compound; case; functional; remark; Hirshfeld charge on the Co atom [e]; Hirshfeld spin population on the Co atom
gaseous Co(SiH3)(CO)⁺; doublet, rearranged, cation of: carbonyl(silyl)cobalt; ωB97X-D3(BJ); -; 0.35; 1.42
gaseous Co(CO)2(NO)(thf)⁻; doublet, in loosely held pieces, anion of: dicarbonyl(nitrosyl)(tetrahydrofuran)cobalt; ωB97X-D3(BJ); -; -0.11; -0.77
gaseous CoH(cod)⁺; doublet, rearranged, cation of: (1,5-cyclooctadiene)hydridocobalt; ωB97X-D3(BJ); a ground state's spin is unsure; 0.47; 1.47